DFT results

* CaLaPtGa (Amm2): r²SCAN Pt–Ga nearest-neighbor distance 2.66 Å, La–Pt nearest-neighbor distance 3.08 Å, Ca–Ga nearest-neighbor distance 3.09 Å
* C8H24N6NiO4 (No. 2): HSE computed electronic band gap 3.63 eV